Compound	Space group	Case	Method	Result
BaCaMg	#107	+2% biaxial strain parallel to (110)	r²SCAN	D(E) averaged from about 0.2 eV below to about 0.2 eV above E_F 1.072 states/eV per atom; average Fermi velocity 3.327 10⁵ m/s; ΔE vs. the undeformed cell 4.098 meV per atom; mean biaxial stress (tension positive) 0.723 GPa
ZrPdIn	#63	-	GGA-PBEsol	D(E) averaged from about 0.2 eV below to about 0.2 eV above E_F 0.642 states/eV per atom; polycrystalline shear modulus in the Voigt-Reuss-Hill approximation 43.17 GPa; Hill-averaged Young's modulus 116.3 GPa; directionally averaged bare plasma frequency 3.602 eV; direction-averaged ρλ 15.68 10⁻¹⁶ Ω m²; Poisson's ratio (Hill) 0.347
ditungsten nitride (W2N)	#194	-	BLYP	D(E) averaged from about 0.2 eV below to about 0.2 eV above E_F 0.694 states/eV per atom
AgNi5	Pmmm	-	optB88-vdW	D(E) averaged from about 0.2 eV below to about 0.2 eV above E_F 1.553 states/eV per atom; spin polarisation in the vicinity of the Fermi level -76.57 %; maximum local spin moment 0.620 Bohr magnetons